tetragonal ZnNi5Te (P4/mmm) by r²SCAN => density of states at the Fermi level 0.38 per eV per atom
RhPd8Pt2 (C2/m) by r²SCAN => density of states at the Fermi level 1.15 per eV per atom